According to DD-PBE0, H interstitial defect in amorphous In2O3 (sample mean, E_F at the conduction-band edge, referenced to ½H2) (remark: a learned potential made the glass; not checked against measurements) has a ΔE_f of the most stable configuration among the sites, q = +1 of -1.41 eV and a defect formation energy at the lowest-energy site (q = -1, only the hydride counted for q = -1) of 0.81 eV.